Calculated properties

formula	space group	case	theory	result
Ca₂Co₂NiGe₂	Pmma	-	PBE	volume per atom 18 Å3/atom
CoCu₂Al₄	Cmmm	-	PET-OMat-S (machine-learned potential)	volume per atom 14 Å3/atom
2H-tantalum diselenide	P6₃/mmc	-2% [11-20] uniaxial strain	rVV10	electronic DOS in a window of about ±0.2 eV centered on the Fermi energy 0.853 states/eV per atom; strain energy per atom 3.753 meV per atom; tension-positive uniaxial stress -2.719 GPa
PdAg₂Cu₃Sn₆	P3m1	-1% [0001] uniaxial strain	PBEsol	calculated VBM–CBM gap 0.0 eV